Simulation summary

Formula & Space group & System & Functional & Remark & Result \\
\hline
Si$_{2}$ON$_{2}$ & No. 36 & Ga on the Si site, Δμ$_{i}$ = 0 for all elements, relative to the elemental phases & r2SCAN with HSE06 band edges & not checked against measurements & energy of defect formation with the Fermi level at the gap centre 2.28 eV; preferred defect charge q with the electron chemical potential at mid-gap -1 e \\
transition state of the gas-phase ligand exchange Ni(CH2CHCH2)Cp + SiH2Cl2 → NiCpCl + SiH2ClCH2CHCH2 & - & triplet PES & ωB97X-D3(BJ) & - & absolute frequency of the imaginary mode 158 cm-1; d(Ni–Si) of the additional bond between the reactants 2.85 Å; Mayer bond index of the additional Ni–Si bond joining the two reactants 0.14; d(Ni–H) of the additional bond between the reactants 1.91 Å; Mayer bond index of the additional Ni–H bond joining the two reactants 0.20; Hirshfeld charge of the first reactant fragment 0.07 e \\
ilmenite BaSnO$_{3}$ & - & cell relaxed at zero pressure & PBEsol & not checked against measurements; the ilmenite-type cell's phonons weren't tested & total energy with respect to the perovskite phase 428.9 meV per formula unit \\
the reaction CHNC(CH3)NC* + O* → CNC(CH3)NC* + OH* on Ru(0001) & - & - & harmonic transition-state theory on r2SCAN+rVV10//rev-vdW-DF2 & the same calculation in rev-vdW-DF2 missed its lab check on barriers & log10 of the site-normalized forward rate constant in s⁻¹ at unit coverages, 200 °C -2.2; log10 of the site-normalized forward rate constant in s⁻¹ at unit coverages, 300 °C 0.5; log10 of the site-normalized forward rate constant in s⁻¹ at unit coverages, 400 °C 2.4; log10 of the reverse rate constant in s⁻¹ at 300 °C, per site at unit coverages 3.2 \\